Computed values

[r2SCAN meta-GGA] K atom occupying an Nb site in amorphous Ni60Nb40, avg. over sites (remark: a learned potential made the glass): Bader charge of K = 0.53 e, Bader volume of K = 13.7 Å³, magnetic moment of K = 0 μB, distance from K to its nearest atom = 2.73 Å
[r2SCAN meta-GGA] K atom occupying an Ru site in amorphous Ru37Ta37N26, avg. over sites (remark: a learned potential made the glass): Bader charge of K = 0.52 e, Bader volume of K = 13.0 Å³, magnetic moment of K = 0 μB, distance from K to its nearest atom = 2.54 Å
[r2SCAN meta-GGA] alpha-SnO (P4/nmm, tetragonal), K–F complex (K(Sn)–F(O)), charge 0, atom: K with 1 F at 2.53 Å and 3 O at 2.59 to 2.64 Å, part of the defect: Bader charge of K (ground state) = 0.81 e